DFT results

- ZnPbSi4N2 [P-6m2]: optB88-vdW volume 16.9 Å³ per atom
- NiHgC6N6 [Fm-3m]: PBEsol mean electron effective mass 1.46 electron masses
- InAl5NAs5 [Pmm2]: HSE06 calculated band gap 1.36 eV
- MgLuCu2 [Cmcm]: r2SCAN density 7.352 g/cm³, mean distance to the nearest neighbour 2.666 Å, lattice constant a 3.537 Å, lattice constant b 12.65 Å, lattice constant c 6.590 Å, shortest distance from Cu to another atom 2.551 Å
- TiNi4Zn2Ge [Immm]: r2SCAN+rVV10 volume 12.0 Å³ per atom
- Ni2CoCuIn2 [P3m1]: PBEsol formation energy 0.00 eV per atom
- RbSeO2F [P21/m], biaxially strained by -0.8% in the (001) plane: HSE06 longest distance from F to its first shell of neighbours 1.862 Å, strain normal to the (001) plane 0.468 %
- AlCrRh4Ga2 [P4/mmm]: PBEsol+DMFT largest lasting moment of a d shell in the paramagnet 3.571 μB, largest instantaneous moment of a d shell 3.782 μB